Calculated properties

Formula; Symmetry; Case; Method; Remark; Result
reaction Ru(Me-amd)2(CO)2(g) + 2 H2O(g) → Ru(s) + 2 CH3NC(CH3)NCH2(g) + 2 CO2(g) + 3 H2(g); -; Me-amd: N,N'-dimethylacetamidinate; RPBE//rev-vdW-DF2; this method missed its lab check, putting depositions too far uphill; "electronic reaction energy 2.36 eV; reaction free energy with each gas at 1 bar (200 °C) -0.72 eV; reaction free energy with each gas at 1 bar (300 °C) -1.22 eV; reaction free energy with each gas at 1 bar (400 °C) -1.72 eV"
GaInO4Zn; R3m, no. 160; tungsten at the indium position, ordered host, defect charge +3, carrier scattering of phonons omitted, direction-averaged; PBEsol (partly with r2SCAN force constants) + T-matrix and Boltzmann transport; "the same calculation in r2SCAN missed its lab check on dopants that give free carriers; the defect's scattering is probably a little low; the change in the bonds probably reaches beyond the atoms calculated; the real, disordered material conducts heat much less well"; "threshold defect concentration (lowering the lattice thermal conductivity at 300 K by 10%) 1.2e+19 cm⁻³; threshold defect concentration (lowering the lattice thermal conductivity at 300 K by 50%) 2.5e+20 cm⁻³"
NH3 adsorbed on bare Cu2O(111); -; coverage 0.81 per nm², intact; r2SCAN+rVV10; -; "net Bader charge on the adsorbate 0.16 e; vacuum level shift on adsorption -0.79 eV"
gaseous Ge(SH)2; -; name: bis(sulfanyl)germanium; ωB97M-V//ωB97X-D3(BJ); -; "S 3p share of the orbital emptied by vertical ionization 44 %; Ge 4p share of the orbital emptied by vertical ionization 29 %; Ge 4s share of the orbital emptied by vertical ionization 23 %; root-mean-square radius of the orbital emptied by vertical ionization 2.1 Å"
otherwise hydrogen-covered (0001) face of 4H-SiC with bilayer steps; -; "reaction H2(g) + Cl* → H* + HCl(g) (exchange with a surface group; the two bonds swap partners) at a surface C atom at a step's edge, adjacent C-H group, surface supercell of 2.62 nm²"; RPBE//r2SCAN+rVV10; "not checked against measurements; other bonds change too"; "reaction energy (from the separated reactants to the separated products) -1.49 eV; reaction energy (from the separated reactants to the adsorbed products, before desorption) -1.45 eV; desorption energy of the gaseous product -0.04 eV"
polar orthorhombic Hf0.5Zr0.5O2 (space group 29) with cation-site Y at 12.5% and compensating O vacancies on 3.12% of the O sublattice; -; (001) film, biaxial strain ε = 0%, one quasi-random cation arrangement in a Hf14Zr14Y4O62 cell; HSE06 on r2SCAN+rVV10 geometries; not checked against measurements; calculated band gap (counting any defect levels) 5.32 eV
Os; P63/mmc, no. 194; freestanding 3.09-nm-thick (10-10)-oriented thin film, 26-atomic-layer slab, Os-terminated on both sides with an unrelaxed first interlayer spacing of 0.79 Å; r2SCAN; "magnetic here, unlike the bulk, perhaps spuriously; functionals differ widely on its moments"; density of states at the Fermi level 0.667 states/(eV atom)
GaP; -; titanium interstitial; HSE06; "a lower state may be missing; a charge may not be stable; this method missed its lab check"; highest stable charge 3 e
uncharged aqueous species [Ni(C3H5NO2S)(H2O)3]; -; "octahedral, triplet, ligand bound by 1 amine N, 1 carboxyl O and 1 thiol S; ligand, in any protonation state: L-cysteinate"; ωB97M-V/SMD//B3LYP-D4 with no outer waters; -; "intrinsic atomic orbital charge on Ni 1.28 e; intrinsic atomic orbital charge on the L-cysteinate ligand -1.50 e; mean intrinsic atomic orbital charge per water ligand 0.07 e; intrinsic atomic orbital charge on the most positive H 0.429 e; spin population on Ni 1.70"
amorphous Si3N4 with 4.3 NH2 and 4.3 NH per nm²; -; reaction butanal → C4H8O* (in which the surface's Si-N bond parts), 1.16 nm² cell; r2SCAN+rVV10; "its edge-sharing tetrahedra may be unusually reactive; one patch of a glass that a learned potential made; the slab has a lower form"; "length of the new O-Si bond in the product 1.67 Å; length of the new C-N bond in the product 1.43 Å"
monoclinic HfO2(001) on amorphous SiO2; -; "Si atom (bonded to 1 H at 1.44 Å and 3 O at 1.61 to 1.64 Å; bonded to the added H; 1.5 Å into the amorphous SiO2 from the interface) at interstitial H (charge -1; 1.3 Å into the amorphous SiO2 from the interface) in a stack"; r2SCAN ΔSCF on HSE06 geometries; "atoms' shifts narrowly missed their lab check; one small model of the interface; the frozen core made Si's shifts 12% too large in test molecules"; core-level Si 2p binding-energy shift (relative to the same atom without the defect) -1.73 eV
rearranged form of amorphous SiO2 with F; -; recoil ejection of O from the surface, O sitting 0.80 Å below the top atom, 2-fold coordinated to substrate Si, kicked straight out along the normal, lateral cell area 1.45 nm², 0 K; r2SCAN molecular dynamics; "not checked against measurements; a learned potential made the glass"; "outward kinetic energy left to the O once it has escaped (estimated after a recoil of 11.19 eV) 0.21 eV; outward kinetic energy left to the O once it has escaped (estimated after a recoil of 13.53 eV) 3.07 eV"
gas-phase reaction LaMe3 + NH3 → LaMe2(NH2) + CH4; -; -; CCSD(T)//PBE0-D3(BJ); "not checked against measurements; the reactants first form a complex; the barrier from the reactants' complex may be much higher"; activation enthalpy at 298 K (one step, from separated reactants) -41.1 kJ/mol
F-covered Pt(111) (0.9 F atoms per nm² on the terrace); -; etch step *PtF4 + *F → PtF5(g) (the Pt is an adatom, and takes F from the terrace), 1.07 nm² surface cell; r2SCAN+rVV10; "its electronic state is in doubt; the initial surface has a lower form; the open-shell product is less sure"; zero-point correction to the reaction energy (to the separated products) 0.01 eV
bulk ZnO (P63mc) in which lanthanum occupies 6.25% of the zinc positions (impurity density 2.6×10²¹ cm⁻³); -; neutral dopants arranged periodically, fixed undoped r2SCAN cell, without spin-orbit interaction; HSE06 on r2SCAN geometries; not checked against measurements; "number of free electrons per dopant 1; calculated band gap of the undoped host 2.514 eV"
quartz-type GeO2; -; arsenic at the oxygen position; HSE06; "a charge may not be stable; the host's gap may be too narrow; not checked against measurements"; "transition level above valence band (+4/+3) 1.40 eV; transition level below conduction band (+4/+3) 4.45 eV"
surface reaction CH3NCH* → CH3NC* + H* on the Al-terminated γ-TiAl(110) surface; -; -; rev-vdW-DF2; not checked against measurements; reaction energy (each species adsorbed separately) -0.40 eV
pristine W(110); -; "reaction SiMe2Cl2 → SiC2H6* + Cl* + Cl* (in which further bonds part too; SiMe2Cl2 = dichlorodimethylsilane), 1.13 nm² supercell, gas pressure 10 Pa"; transition-state theory on rev-vdW-DF2//r2SCAN+rVV10; "this method missed its lab check on sticking probabilities; other bonds change too"; log10 of the reverse rate constant in s⁻¹ (250 °C) -14.0
gas-phase reaction SiCl3(CH2CH2CH3) + SiH3NHSiH3 → SiCl2(N(SiH3)2)(CH2CH2CH3) + HCl; -; "second reactant: a molecular model of an imide bridge; surface modeled: silicon nitride"; CCSD(T)//ωB97X-D3(BJ); not checked against measurements; reaction enthalpy at 298 K 12.2 kJ/mol
the reaction CH3C(CH2)C(CH2)CH2* → CH3C(CH)C(CH2)CH2* + H* on Al-terminated RuAl(100); -; -; optB88-vdW//rev-vdW-DF2; the same calculation in rev-vdW-DF2 missed its lab check; activation barrier from the adsorbed reactant 1.38 eV
amorphous HfO2 with 6.7 OH per nm²; -; butylphosphonic acid adsorbed, 1.19 nm² cell; rev-vdW-DF2//r2SCAN+rVV10; "not checked against measurements; one patch of a glass that a learned potential made"; molecular adsorption energy (negative if bound) -1.91 eV
dissociative electron attachment to gas-phase IrO2Cl yielding IrOCl⁻ + O; -; -; r2SCAN-D4//ωB97X-D3(BJ); "not checked against measurements; a ground state's spin is unsure"; thermochemical threshold energy at 0 K 2.63 eV
AlP; F-43m, no. 216; (111) lamella of four hexagonal-stacked layers, both interfaces combined; HSE06 on r2SCAN geometries; -; step in an electron's potential energy across the fault (going towards the cation face) 0.143 eV
clean TiSi2(001) with the C54 structure; -; "reaction [C4H7O]* + Ru(tmm)(CO)3 → [C4H7O]Ru(tmm)(CO)2* + CO (Ru(tmm)(CO)3 = tricarbonyl(trimethylenemethane)ruthenium) at a full inhibitor layer of butanal (bound by butanal → C4H7O* + H*; 3.8 per nm²), less one molecule per cell,, 1.57 nm² supercell"; optB88-vdW//r2SCAN+rVV10; "not checked against measurements; the slab has a lower form"; reaction energy (from the separated reactants to the separated products) 1.11 eV